DFT results

| Compound | Space group | Functional | Result |
|---|---|---|---|
| monoclinic C6H4Cl3NO2S | No. 14 | r²SCAN+rVV10 | magnitude of the S quadrupole coupling constant 10.0 MHz; highest nuclear quadrupole resonance frequency of sulfur 5.03 MHz |
| Chevrel-phase BaMo6Se8 | - | r2SCAN | magnitude of the Mo quadrupole coupling constant 1.69 MHz; highest nuclear quadrupole resonance frequency of molybdenum 0.481 MHz |
| orthorhombic rubidium thorium selenide Rb2Th2Se5 | No. 64 | r²SCAN+rVV10 | magnitude of the Th quadrupole coupling constant 453 MHz; highest nuclear quadrupole resonance frequency of thorium 130 MHz |
| tetragonal Hf5Ga2Bi intermetallic | No. 140 | r2SCAN | magnitude of the Bi quadrupole coupling constant 62.9 MHz; highest nuclear quadrupole resonance frequency of bismuth 10.5 MHz |
| rhombohedral titanium niobium nitride Ti4NbN2 | No. 166 | r2SCAN | magnitude of the N quadrupole coupling constant 0.089 MHz; highest nuclear quadrupole resonance frequency of nitrogen 0.067 MHz |
| ZrHI3 | Ima2 | r²SCAN+rVV10 | magnitude of the H quadrupole coupling constant 0.069 MHz; highest nuclear quadrupole resonance frequency of hydrogen 0.054 MHz |
| rhombohedral SrAu2Zn intermetallic | No. 166 | r2SCAN | magnitude of the Zn quadrupole coupling constant 20.1 MHz; highest nuclear quadrupole resonance frequency of zinc 6.02 MHz |
| tetragonal TaCoAl2 intermetallic | No. 123 | r2SCAN | magnitude of the Co quadrupole coupling constant 30.0 MHz; highest nuclear quadrupole resonance frequency of cobalt 6.42 MHz; electric field gradient Vzz at Al -0.98 ×10²¹ V/m²; (Vxx − Vyy)/Vzz at the Al site 0.00; magnitude of the Al quadrupole coupling constant 3.47 MHz; highest nuclear quadrupole resonance frequency of aluminum 1.04 MHz |
| tetragonal MoMn2Pd9 intermetallic | No. 123 | r2SCAN | magnitude of the Mn quadrupole coupling constant 3.46 MHz; highest nuclear quadrupole resonance frequency of manganese 1.04 MHz |
| rhombohedral CaLaAsS | No. 160 | r²SCAN+rVV10 | magnitude of the La quadrupole coupling constant 10.5 MHz; highest nuclear quadrupole resonance frequency of lanthanum 2.24 MHz; electric field gradient Vzz at As 2.47 ×10²¹ V/m²; (Vxx − Vyy)/Vzz at the As site 0.00; magnitude of the As quadrupole coupling constant 18.5 MHz; highest nuclear quadrupole resonance frequency of arsenic 9.27 MHz |
| hexagonal hafnium zirconium antimonide Hf2Zr3Sb3 | No. 193 | r2SCAN | magnitude of the Zr quadrupole coupling constant 13.2 MHz; highest nuclear quadrupole resonance frequency of zirconium 3.93 MHz; electric field gradient Vzz at Sb 6.79 ×10²¹ V/m²; (Vxx − Vyy)/Vzz at the Sb site 0.45; magnitude of the Sb quadrupole coupling constant 89.1 MHz; highest nuclear quadrupole resonance frequency of antimony 25.8 MHz |
| orthorhombic lanthanum gadolinium oxide (LaGdO3) | No. 62 | r2SCAN | magnitude of the Gd quadrupole coupling constant 279 MHz; highest nuclear quadrupole resonance frequency of gadolinium 148 MHz |